* Sc16Ge15MoO56 [C2/m]: DFT-r2SCAN volume per atom 10.2 Å3/atom
* Sc3GaO6 [No. 148]: HSE06 with spin-orbit coupling where it matters, at 300 K HSE06 electron DOS mass 5.39 m_0